With harmonic transition-state theory on r²SCAN+rVV10//rev-vdW-DF2, we obtain for the reaction CoCp2* → Co(Cp)* + (Cp)* on Co(0001) (remark: the same calculation in rev-vdW-DF2 missed its lab check on barriers; its magnetic state may differ from rev-vdW-DF2's; it probably has a faster way to split; the saddle is mainly another motion than the bond's breaking) a log10 of the forward rate coefficient in s⁻¹ at 200 °C of 4.0, a log10 of the forward rate coefficient in s⁻¹ at 300 °C of 5.5, a log10 of the forward rate coefficient in s⁻¹ at 400 °C of 6.5, a log10(k_rev/s⁻¹) at 300 °C, per site at unit coverages of -9.9 and a log10 of the reactive uptake coefficient per gas-surface collision at T = 300 °C of -1.2.
With harmonic transition-state theory on optB88-vdW//rev-vdW-DF2, we obtain for Ru(CH3)(CO)(a) → Ru(CH3)(a) + CO(a) on the ruthenium (0001) surface (remark: the same calculation in rev-vdW-DF2 missed its lab check on barriers) a log10 of the forward rate coefficient in s⁻¹ at 200 °C of 9.9, a log10 of the forward rate coefficient in s⁻¹ at 300 °C of 10.5, a log10 of the forward rate coefficient in s⁻¹ at 400 °C of 10.9 and a log10(k_rev/s⁻¹) at 300 °C, per site at unit coverages of 8.7.
With harmonic transition-state theory on optB88-vdW//rev-vdW-DF2, we obtain for the conversion of the adsorbed acetylacetonate complex Al(acac)Cl to Al(acac)* and Cl* on RhAl(110) terminated by a mixed aluminum–rhodium layer (acac: acetylacetonate) (remark: the same calculation in rev-vdW-DF2 missed its lab check on barriers) a log10 of the forward rate coefficient in s⁻¹ at 200 °C of 9.7, a log10 of the forward rate coefficient in s⁻¹ at 300 °C of 10.7, a log10 of the forward rate coefficient in s⁻¹ at 400 °C of 11.4 and a log10(k_rev/s⁻¹) at 300 °C, per site at unit coverages of 10.6.
Calculations on the reaction Rh(C2H4)* → Rh* + C2H4* on Rh(211) with harmonic transition-state theory on optB88-vdW//rev-vdW-DF2 (remark: the same calculation in rev-vdW-DF2 missed its lab check on barriers; the saddle is mainly another motion than the bond's breaking) yield a log10 of the forward rate coefficient in s⁻¹ at 200 °C of 7.3, a log10 of the forward rate coefficient in s⁻¹ at 300 °C of 8.2, a log10 of the forward rate coefficient in s⁻¹ at 400 °C of 8.8 and a log10(k_rev/s⁻¹) at 300 °C, per site at unit coverages of 8.4.
Calculations on the reaction AlCl3* → AlCl2* + Cl* on Al-terminated θ-CuAl2(001) precovered with 15.7 Al per nm² (slab area 1.46 × 10⁻¹⁴ cm² per cell) with harmonic transition-state theory on r²SCAN+rVV10//rev-vdW-DF2 (remark: the same calculation in rev-vdW-DF2 missed its lab check on clean surfaces' barriers; may be too fast, as any rise to the separated fragments isn't counted) yield a log10 of the forward rate coefficient in s⁻¹ at 200 °C of 10.0, a log10 of the forward rate coefficient in s⁻¹ at 300 °C of 10.6, a log10 of the forward rate coefficient in s⁻¹ at 400 °C of 10.9 and a log10 of the reactive uptake coefficient per gas-surface collision at T = 300 °C of 0.0.
With harmonic transition-state theory on optB88-vdW//rev-vdW-DF2, we obtain for the reaction Ir(EtCp)(chd)* + H* → Ir(chd)* + EtCpH* on Ir(111) (EtCpH: 1-ethylcyclopentadiene, chd: 1,3-cyclohexadiene) (remark: the same calculation in rev-vdW-DF2 missed its lab check on barriers; the path may rise further; only an estimate, as no saddle converged) a 200 °C forward rate constant per site at unit coverages, log10(k/s⁻¹) of -0.8, a 300 °C forward rate constant per site at unit coverages, log10(k/s⁻¹) of 1.6, a 400 °C forward rate constant per site at unit coverages, log10(k/s⁻¹) of 3.4 and a log10(k_rev/s⁻¹) at 300 °C, per site at unit coverages of -18.4.
With harmonic transition-state theory on RPBE//rev-vdW-DF2, we obtain for the dissociation of Ta(NH2)Cl2* into Ta(NH)Cl2* and H* on N-terminated ε-TaN(10-11) a log10 of the forward rate coefficient in s⁻¹ at 200 °C of 2.8, a log10 of the forward rate coefficient in s⁻¹ at 300 °C of 4.6, a log10 of the forward rate coefficient in s⁻¹ at 400 °C of 5.9 and a log10(k_rev/s⁻¹) at 300 °C, per site at unit coverages of -7.9.
Calculations on the reaction Ti(N(CH3)2)(Cp)* → Ti(N(CH3)2)* + (Cp)* on N/Ti-terminated TiN(100) with harmonic transition-state theory on r²SCAN+rVV10//rev-vdW-DF2 (remark: the same calculation in rev-vdW-DF2 missed its lab check on barriers) yield a log10 of the forward rate coefficient in s⁻¹ at 200 °C of -13.5, a log10 of the forward rate coefficient in s⁻¹ at 300 °C of -8.8, a log10 of the forward rate coefficient in s⁻¹ at 400 °C of -5.4 and a log10(k_rev/s⁻¹) at 300 °C, per site at unit coverages of 7.5.
Calculations on EtCpH* → EtCp* + H* on the Mo(110) surface (EtCpH: 1-ethylcyclopentadiene) with harmonic transition-state theory on RPBE//rev-vdW-DF2 yield a log10 of the forward rate coefficient in s⁻¹ at 200 °C of 11.2, a log10 of the forward rate coefficient in s⁻¹ at 300 °C of 11.6, a log10 of the forward rate coefficient in s⁻¹ at 400 °C of 11.8, a log10(k_rev/s⁻¹) at 300 °C, per site at unit coverages of 2.8 and a log10 of the reactive uptake coefficient per gas-surface collision at T = 300 °C of -0.4.
With harmonic transition-state theory on rev-vdW-DF2, we obtain for N(CH3)3* dissociation to CH3N(CH2)CH3* + H* at the (111) surface of copper (remark: this method missed its lab check on barriers) a log10 of the forward rate coefficient in s⁻¹ at 200 °C of 3.2, a log10 of the forward rate coefficient in s⁻¹ at 300 °C of 5.0, a log10 of the forward rate coefficient in s⁻¹ at 400 °C of 6.3, a log10(k_rev/s⁻¹) at 300 °C, per site at unit coverages of 9.7 and a log10 of the reactive uptake coefficient per gas-surface collision at T = 300 °C of -4.9.
Calculations on the dissociation HfH* → Hf* + H* on Hf/N-terminated HfN(100) with harmonic transition-state theory on optB88-vdW//rev-vdW-DF2 (remark: the same calculation in rev-vdW-DF2 missed its lab check on barriers; the program warned about an electronic state) yield a log10 of the forward rate coefficient in s⁻¹ at 200 °C of 3.8, a log10 of the forward rate coefficient in s⁻¹ at 300 °C of 5.5, a log10 of the forward rate coefficient in s⁻¹ at 400 °C of 6.6 and a log10(k_rev/s⁻¹) at 300 °C, per site at unit coverages of 10.4.
Calculations on the reaction CH3* → CH2* + H* on Al-terminated RuAl(100) precovered with 7.4 CH3 per nm² (1.07 nm² cell) with harmonic transition-state theory on RPBE//rev-vdW-DF2 (remark: the layer rearranges into a higher form than its reference, and a lower one may exist) yield a log10 of the forward rate coefficient in s⁻¹ at 200 °C of -2.1, a log10 of the forward rate coefficient in s⁻¹ at 300 °C of 0.5 and a log10 of the forward rate coefficient in s⁻¹ at 400 °C of 2.4.
Calculations on the reaction Ti(N(CH3)2)* + H* → Ti* + HN(CH3)2* on Si-terminated C54-TiSi2(111) with harmonic transition-state theory on r²SCAN+rVV10//rev-vdW-DF2 (remark: the same calculation in rev-vdW-DF2 missed its lab check on barriers; only an estimate, as no saddle converged) yield a 200 °C forward rate constant per site at unit coverages, log10(k/s⁻¹) of -1.4, a 300 °C forward rate constant per site at unit coverages, log10(k/s⁻¹) of 1.1, a 400 °C forward rate constant per site at unit coverages, log10(k/s⁻¹) of 2.9 and a log10(k_rev/s⁻¹) at 300 °C, per site at unit coverages of 8.7.
Calculations on cleavage of iodine from surface-bound SiI3N(CH3)2, with SiI2N(CH3)2 and I both staying adsorbed, on tetragonal MoSi2(112) terminated by silicon with harmonic transition-state theory on RPBE//rev-vdW-DF2 (remark: the reactant is unbound in this method, so this means little) yield a log10 of the forward rate coefficient in s⁻¹ at 200 °C of 9.6, a log10 of the forward rate coefficient in s⁻¹ at 300 °C of 10.2 and a log10 of the forward rate coefficient in s⁻¹ at 400 °C of 10.6.
Calculations on the reaction CH3C(CH)CH3* → CH3C(C)CH3* + H* on Mo/N-terminated β-Mo2N(001) with harmonic transition-state theory on r²SCAN+rVV10//rev-vdW-DF2 (remark: the same calculation in rev-vdW-DF2 missed its lab check on barriers) yield a log10 of the forward rate coefficient in s⁻¹ at 200 °C of 11.6, a log10 of the forward rate coefficient in s⁻¹ at 300 °C of 11.9, a log10 of the forward rate coefficient in s⁻¹ at 400 °C of 12.2 and a log10(k_rev/s⁻¹) at 300 °C, per site at unit coverages of 6.6.
With harmonic transition-state theory on r²SCAN+rVV10//rev-vdW-DF2, we obtain for the reaction MoH2* + H* → MoH* + H2* on Si-terminated Mo3Si(110) (remark: the same calculation in rev-vdW-DF2 missed its lab check on barriers) a 200 °C forward rate constant per site at unit coverages, log10(k/s⁻¹) of 10.5, a 300 °C forward rate constant per site at unit coverages, log10(k/s⁻¹) of 11.1, a 400 °C forward rate constant per site at unit coverages, log10(k/s⁻¹) of 11.5 and a log10(k_rev/s⁻¹) at 300 °C, per site at unit coverages of 11.2.
With harmonic transition-state theory on r²SCAN+rVV10//rev-vdW-DF2, we obtain for Si3H8* + Br* → SiH3SiH2SiH2* + HBr* on Si-terminated tetragonal WSi2(112) (remark: the same calculation in rev-vdW-DF2 missed its lab check on barriers) a 200 °C forward rate constant per site at unit coverages, log10(k/s⁻¹) of -1.6, a 300 °C forward rate constant per site at unit coverages, log10(k/s⁻¹) of 0.8, a 400 °C forward rate constant per site at unit coverages, log10(k/s⁻¹) of 2.5 and a log10(k_rev/s⁻¹) at 300 °C, per site at unit coverages of 6.4.
With harmonic transition-state theory on rev-vdW-DF2, we obtain for the surface step Al(CH3)2ClF* + TiF3* → Ti(CH3)F3* + Al(CH3)ClF* on the aluminum-terminated (110) face of Al3Ti (remark: this method missed its lab check on barriers; a lower minimum lies just before the saddle) a 200 °C forward rate constant per site at unit coverages, log10(k/s⁻¹) of 0.1, a 300 °C forward rate constant per site at unit coverages, log10(k/s⁻¹) of 2.3 and a 400 °C forward rate constant per site at unit coverages, log10(k/s⁻¹) of 3.8.
Calculations on TaH(CH3)3Cl* → Ta(CH3)3Cl* + H* on the Al-terminated Al3Ta(110) surface with harmonic transition-state theory on r²SCAN+rVV10//rev-vdW-DF2 (remark: the same calculation in rev-vdW-DF2 missed its lab check on barriers) yield a log10 of the forward rate coefficient in s⁻¹ at 200 °C of 7.6, a log10 of the forward rate coefficient in s⁻¹ at 300 °C of 8.6, a log10 of the forward rate coefficient in s⁻¹ at 400 °C of 9.3 and a log10(k_rev/s⁻¹) at 300 °C, per site at unit coverages of 9.7.
With harmonic transition-state theory on rev-vdW-DF2, we obtain for the reaction cyclo[C(CH3)(SiH2)CHCHCHCH]* → (MeCp)* + SiH2* on Si-terminated PtSi(011) (axes b < a < c) (remark: this method missed its lab check on barriers) a log10 of the forward rate coefficient in s⁻¹ at 200 °C of 2.8, a log10 of the forward rate coefficient in s⁻¹ at 300 °C of 4.7, a log10 of the forward rate coefficient in s⁻¹ at 400 °C of 6.1 and a log10(k_rev/s⁻¹) at 300 °C, per site at unit coverages of 6.4.
With harmonic transition-state theory on rev-vdW-DF2, we obtain for the reaction cyclo[CH(SiH)CHCHCHCH]* → (Cp)* + SiH* on Ni/Si-terminated NiSi(010) (axes b < a < c) (remark: this method missed its lab check on barriers) a log10 of the forward rate coefficient in s⁻¹ at 200 °C of 6.8, a log10 of the forward rate coefficient in s⁻¹ at 300 °C of 8.0, a log10 of the forward rate coefficient in s⁻¹ at 400 °C of 8.9 and a log10(k_rev/s⁻¹) at 300 °C, per site at unit coverages of 5.7.
With harmonic transition-state theory on rev-vdW-DF2, we obtain for the surface dissociation step Co(CH2CHCH2)* + * → Co(CH2CHCH)* + H* on Co/Si-terminated CoSi(100) (remark: this method missed its lab check on barriers) a log10 of the forward rate coefficient in s⁻¹ at 200 °C of 6.3, a log10 of the forward rate coefficient in s⁻¹ at 300 °C of 7.4, a log10 of the forward rate coefficient in s⁻¹ at 400 °C of 8.2 and a log10(k_rev/s⁻¹) at 300 °C, per site at unit coverages of 11.4.